Calculated properties

r²SCAN gives As3Ca2Cu4Pd in No. 115 a 4d-projected electron count per Pd site in the occupied bands of 9.5, a centroid of the occupied Pd 4d PDOS (E_F = 0) of -2.84 eV, a 3d-projected electron count per Cu site in the occupied bands of 9.8, a centroid of the occupied Cu 3d PDOS (E_F = 0) of -3.15 eV, a 4s-projected electron count per As site in the occupied bands of 1.7 and a centroid of the occupied As 4s PDOS (E_F = 0) of -11.52 eV. r²SCAN+U+rVV10 gives AmI6Mn in No. 12 a 3d-projected electron count per Mn site in the occupied bands of 5.3, a centroid of the occupied Mn 3d PDOS (E_F = 0) of -3.94 eV, a 6d-projected electron count per Am site in the occupied bands of 2.2, a 5f-projected electron count per Am site in the occupied bands of 6.3, a centroid of the occupied Am 5f PDOS (E_F = 0) of -1.14 eV and a 5p-projected electron count per I site in the occupied bands of 5.2. r²SCAN+rVV10 predicts that Cl5NSi2 in No. 14 has a 3p-projected electron count per Si site in the occupied bands of 1.1, a centroid of the occupied Si 3p PDOS (E_VBM = 0) of -3.84 eV, a 2p-projected electron count per N site in the occupied bands of 4.6, a centroid of the occupied N 2p PDOS (E_VBM = 0) of -3.17 eV, a 3p-projected electron count per Cl site in the occupied bands of 5.3 and a centroid of the occupied Cl 3p PDOS (E_VBM = 0) of -1.89 eV. r²SCAN predicts that ZrV2Ru5B2 in P4/mbm has a 2p-projected electron count per B site in the occupied bands of 2.4 and a centroid of the occupied B 2p PDOS (E_F = 0) of -4.51 eV. r²SCAN gives YPd2Ga5 in Immm a 4d-projected electron count per Y site in the occupied bands of 1.9, a centroid of the occupied Y 4d PDOS (E_F = 0) of -2.64 eV, a 4d-projected electron count per Pd site in the occupied bands of 9.2, a centroid of the occupied Pd 4d PDOS (E_F = 0) of -4.12 eV, a 4s-projected electron count per Ga site in the occupied bands of 1.0 and a centroid of the occupied Ga 4s PDOS (E_F = 0) of -6.90 eV. r²SCAN predicts that AlCCo2Sc in No. 63 has a 2p-projected electron count per C site in the occupied bands of 3.3 and a centroid of the occupied C 2p PDOS (E_F = 0) of -4.21 eV. r²SCAN+rVV10 gives Li3PaTe6Ti2 in No. 12 a 6d-projected electron count per Pa site in the occupied bands of 2.9, a 5f-projected electron count per Pa site in the occupied bands of 1.8, a centroid of the occupied Pa 5f PDOS (E_F = 0) of -1.44 eV, a 3d-projected electron count per Ti site in the occupied bands of 2.8, a centroid of the occupied Ti 3d PDOS (E_F = 0) of -1.71 eV and a 5s-projected electron count per Te site in the occupied bands of 1.7. r²SCAN gives Hf2In2Ir3 in No. 166 a 5d-projected electron count per Hf site in the occupied bands of 2.9, a centroid of the occupied Hf 5d PDOS (E_F = 0) of -3.40 eV, a 5d-projected electron count per Ir site in the occupied bands of 8.0, a centroid of the occupied Ir 5d PDOS (E_F = 0) of -3.16 eV, a 5s-projected electron count per In site in the occupied bands of 1.1 and a centroid of the occupied In 5s PDOS (E_F = 0) of -6.57 eV. r²SCAN predicts that AlIrNiTa in No. 216 has a 3p-projected electron count per Al site in the occupied bands of 2.5 and a centroid of the occupied Al 3p PDOS (E_F = 0) of -4.37 eV. r²SCAN predicts that B2IrLa2N2Ru in No. 115 has a 5d-projected electron count per La site in the occupied bands of 1.6, a centroid of the occupied La 5d PDOS (E_F = 0) of -3.28 eV, a 4f-projected electron count per La site in the occupied bands of 0.2, a centroid of the occupied La 4f PDOS (E_F = 0) of -2.45 eV, a 4d-projected electron count per Ru site in the occupied bands of 7.3 and a centroid of the occupied Ru 4d PDOS (E_F = 0) of -2.30 eV. r²SCAN gives ScSeZr2 in No. 63 a 3d-projected electron count per Sc site in the occupied bands of 1.8, a centroid of the occupied Sc 3d PDOS (E_F = 0) of -1.39 eV, a 4d-projected electron count per Zr site in the occupied bands of 3.2, a centroid of the occupied Zr 4d PDOS (E_F = 0) of -1.72 eV, a 4p-projected electron count per Se site in the occupied bands of 4.5 and a centroid of the occupied Se 4p PDOS (E_F = 0) of -5.46 eV. r²SCAN+rVV10 predicts that C7H10ClN in No. 29 has a 3p-projected electron count per Cl site in the occupied bands of 5.7 and a centroid of the occupied Cl 3p PDOS (E_VBM = 0) of -1.00 eV.